DFT results

the gas-phase dissociation GaMe(hfac) → Ga(hfac) + CH3, hfac: hexafluoroacetylacetonato; r²SCAN-D4//ωB97X-D3(BJ) (remark: not checked against measurements); bond dissociation energy at 0 K 1.39 eV
the gas-phase dissociation Sn(allyl)Me3 → SnMe3 + allyl; PBE0-D3(BJ)//ωB97X-D3(BJ) (remark: not checked against measurements); bond dissociation energy at 0 K 2.22 eV